DFT results

At the LC-ωPBE level, KBaB5O9 [No. 14] (r2SCAN-optimized structure) shows a computed energy gap of 12.4 eV.